DFT results

Calculations on HfNb₃S₈ in C2/m with r2SCAN+D3(BJ) yield a wavenumber of the lowest-lying optical phonon at the Brillouin zone centre (negative if imaginary) of 83.61 cm-1.